Q: What does HSE06 give for PbCO2Cl(110) (space group No. 12) (d_slab = 4.1 Å)?
A: The calculated band gap is 4.54 eV.

Q: What does MVS give for UPAs (space group No. 129)?
A: The net magnetic moment is 0.61 μB/atom.

Q: What does LDA give for Pb5S3Te2(010) (space group No. 166) (d_slab = 8.7 Å)?
A: The electron affinity is 3.85 eV.

Q: What does r²SCAN give for the neutral point defect V_Sn (3-fold site) in Ba3Al2Sn3 (space group No. 11) (cell size N_atoms = 32)?
A: The mean outward shift of the defect site's first shell of neighbours is 0.115 Å and the largest shift of a host atom is 0.507 Å.

Task: estimate the HSE06 result for MnFeCoNi(11-20) (space group No. 156) (d_slab = 3.7 Å) (remark: doubtful).
Answer: work function 3.57 eV

Q: What does GGA-PBEsol give for the (010) surface of Ru2CoNiGe4 (space group Cm) (9.3 Å film)?
A: The calculated band gap is 0.00 eV.

Task: estimate the rev-vdW-DF2 result for the point defect Cd_Nb in A15 Nb3Ir (1 in every 24 substituted).
Answer: density of states within about 0.4 eV of the Fermi level 0.752 states/eV per atom

Q: What does MACE-MPA-0+D3(BJ) (machine-learned potential) give for the neutral point defect As_P (site 2 of 2) in In6P2AsSb3 (space group No. 25) (24-atom supercell, referenced to the pure elements)?
A: The formation energy is -0.07 eV.

Q: What does rev-vdW-DF2 give for C substituting for B in BaPt4B4 (space group I4/m) (1 in 12) (remark: doubtful: it includes the strain energy of another functional's geometry)?
A: The substitution energy is 2.33 eV.

Task: estimate the PET-OMAD-S (machine-learned potential) result for Y3Zn2Ag (space group No. 164).
Answer: transverse speed of sound in a polycrystal 2.093 km/s and elastic Debye temperature 247.7 K

Task: estimate the sX-LDA result for LaPt(110) (space group No. 225) (d_slab = 8.4 Å).
Answer: density of states within about 0.2 eV of the Fermi level 0.580 states/eV per atom

Q: What does r²SCAN+D3(BJ)-ATM+SOC give for Ca4MgAu (space group No. 216)?
A: The density of states within about 0.4 eV of the Fermi level is 0.842 states/eV per atom.